{"formula": "TaW", "sg": "Cmmm", "case": "under biaxial strain of -1.2% in the (100) plane", "xc": "DFT (PBEsol)", "d_max from Ta to its first coordination shell [angstrom]": 2.782, "strain along the (100) plane normal [%]": 1.292}
{"formula": "ordered Ta0.5Nb0.5N", "sg": "Pmm2", "xc": "DFT (PBE)", "d_max from Ta to its first coordination shell [angstrom]": 2.238}
{"formula": "M'-type YTaO4", "case": "under biaxial strain of -2.4% in the (001) plane", "xc": "DFT (PBE)", "d_max from Ta to its first coordination shell [angstrom]": 2.244, "strain along the (001) plane normal [%]": 1.662}
{"formula": "Ta2Nb2AsP3", "sg": "Pmm2", "case": "-2.4% [100] uniaxial strain", "xc": "r2SCAN meta-GGA", "d_max from Ta to its first coordination shell [angstrom]": 2.613, "average Poisson strain [%]": 0.756}
{"formula": "Li2ScTa", "sg": "Pmm2", "case": "-0.75% [100] uniaxial strain", "xc": "DFT-LDA", "d_max from Ta to its first coordination shell [angstrom]": 3.088, "average Poisson strain [%]": 0.204}
{"formula": "ordered Ta0.5Nb0.5Mo", "sg": "P2/m", "case": "+1.2% [100] uniaxial strain", "xc": "DFT (PBEsol)", "d_max from Ta to its first coordination shell [angstrom]": 2.835, "average Poisson strain [%]": -0.461}
{"formula": "GaTaAs2Br2", "sg": "Pm", "case": "pressure: 0.5 GPa", "xc": "PBE+D3(BJ)", "d_max from Ta to its first coordination shell [angstrom]": 2.942, "relative volume change [%]": -1.473}
{"formula": "TaNbRu2Co2", "sg": "Imm2", "case": "-1% [010] uniaxial strain", "xc": "r2SCAN meta-GGA", "d_max from Ta to its first coordination shell [angstrom]": 3.007, "average Poisson strain [%]": 0.351}
{"formula": "TaMo3S8", "sg": "Imm2", "case": "under biaxial strain of -0.75% in the (010) plane", "xc": "r2SCAN+D3(BJ)", "d_max from Ta to its first coordination shell [angstrom]": 2.438, "strain along the (010) plane normal [%]": 0.240}
{"formula": "Ta2O5", "sg": "Pmm2", "case": "+0.5% uniaxial strain along [001]", "xc": "r2SCAN meta-GGA", "d_max from Ta to its first coordination shell [angstrom]": 2.374, "average Poisson strain [%]": -0.183}
{"formula": "TaNb3C4", "sg": "C2/m", "case": "at 3 GPa", "xc": "r2SCAN meta-GGA", "d_max from Ta to its first coordination shell [angstrom]": 2.220, "relative volume change [%]": -0.939}
{"formula": "Ta2Mo3Co3", "sg": "Amm2", "case": "pressure: 6 GPa", "xc": "DFT (PBE)", "d_max from Ta to its first coordination shell [angstrom]": 3.103, "relative volume change [%]": -2.531}
{"formula": "HfZr2Ta3N6", "sg": "Pmm2", "case": "under biaxial strain of +1% in the (010) plane", "xc": "DFT (PBE)", "d_max from Ta to its first coordination shell [angstrom]": 2.320, "strain along the (010) plane normal [%]": -0.450}
{"formula": "ZrTaTi2Si4", "sg": "Cmmm", "case": "under biaxial strain of -0.75% in the (001) plane", "xc": "DFT (PBEsol)", "d_max from Ta to its first coordination shell [angstrom]": 2.869, "strain along the (001) plane normal [%]": 0.882}
{"formula": "ordered Ta0.75Nb0.25C", "sg": "C2/m", "case": "under biaxial strain of +3% in the (001) plane", "xc": "r2SCAN meta-GGA", "d_max from Ta to its first coordination shell [angstrom]": 2.288, "strain along the (001) plane normal [%]": -1.581}
{"formula": "ordered Ta0.5Nb0.5C", "sg": "C2/m", "case": "-0.8% [001] uniaxial strain", "xc": "r2SCAN meta-GGA", "d_max from Ta to its first coordination shell [angstrom]": 2.235, "average Poisson strain [%]": 0.199}
{"formula": "ScTaAl2", "sg": "Pmn21", "case": "under biaxial strain of -2% in the (001) plane", "xc": "DFT (PBEsol)", "d_max from Ta to its first coordination shell [angstrom]": 2.986, "strain along the (001) plane normal [%]": 1.857}
{"formula": "Ta3Ti2C5", "sg": "C2/m", "case": "+1.5% [010] uniaxial strain", "xc": "r2SCAN meta-GGA", "d_max from Ta to its first coordination shell [angstrom]": 2.245, "average Poisson strain [%]": -0.221}
{"formula": "InTaCl8", "sg": "P2", "case": "under biaxial strain of +1.5% in the (010) plane", "xc": "PBE+D3(BJ)", "d_max from Ta to its first coordination shell [angstrom]": 2.576, "strain along the (010) plane normal [%]": -1.422}
{"formula": "TaNbAsP", "sg": "Cm", "case": "-1.5% [010] uniaxial strain", "xc": "DFT (PBEsol)", "d_max from Ta to its first coordination shell [angstrom]": 2.614, "average Poisson strain [%]": 0.492}
{"formula": "HfTaSi2O8", "sg": "C2/m", "case": "under biaxial strain of -0.75% in the (100) plane", "xc": "r2SCAN+D3(BJ)", "d_max from Ta to its first coordination shell [angstrom]": 2.050, "strain along the (100) plane normal [%]": 0.837}
{"formula": "TaNb2N3", "sg": "C2/m", "case": "at 15 GPa", "xc": "r2SCAN meta-GGA", "d_max from Ta to its first coordination shell [angstrom]": 2.163, "relative volume change [%]": -4.430}
{"formula": "TiTaAl6", "sg": "Cmmm", "xc": "DFT-LDA", "d_max from Ta to its first coordination shell [angstrom]": 2.847}
{"formula": "ZrTa2C3", "sg": "P21/m", "case": "+0.5% [001] uniaxial strain", "xc": "r2SCAN meta-GGA", "d_max from Ta to its first coordination shell [angstrom]": 2.265, "average Poisson strain [%]": -0.121}
{"formula": "TaNbO2S2", "sg": "Cm", "case": "under biaxial strain of +0.8% in the (100) plane", "xc": "PBE+D3(BJ)", "d_max from Ta to its first coordination shell [angstrom]": 2.130, "strain along the (100) plane normal [%]": -0.364}
{"formula": "TiTaNbRu3", "sg": "Pmm2", "case": "under biaxial strain of -0.75% in the (001) plane", "xc": "DFT (PBEsol)", "d_max from Ta to its first coordination shell [angstrom]": 3.296, "strain along the (001) plane normal [%]": 0.999}
{"formula": "TaCu", "sg": "C2/m", "case": "-1% [100] uniaxial strain", "xc": "DFT (PBEsol)", "d_max from Ta to its first coordination shell [angstrom]": 3.091, "average Poisson strain [%]": 0.446}
{"formula": "TaNb3AsP3", "sg": "Pmm2", "case": "-0.75% [100] uniaxial strain", "xc": "DFT (PBEsol)", "d_max from Ta to its first coordination shell [angstrom]": 2.536, "average Poisson strain [%]": 0.245}
{"formula": "TaSbO5", "sg": "Cmmm", "xc": "DFT (PBE)", "d_max from Ta to its first coordination shell [angstrom]": 1.938}
{"formula": "ordered Ta0.25Nb0.75N", "sg": "Pmm2", "case": "under biaxial strain of +1.5% in the (001) plane", "xc": "DFT (PBEsol)", "d_max from Ta to its first coordination shell [angstrom]": 2.234, "strain along the (001) plane normal [%]": -0.903}
{"formula": "InTaN2O", "sg": "C2/m", "case": "pressure: 3 GPa", "xc": "DFT (PBEsol)", "d_max from Ta to its first coordination shell [angstrom]": 2.085, "relative volume change [%]": -1.512}
{"formula": "TaVCN", "sg": "Pmm2", "case": "+0.75% [100] uniaxial strain", "xc": "r2SCAN meta-GGA", "d_max from Ta to its first coordination shell [angstrom]": 2.246, "average Poisson strain [%]": -0.123}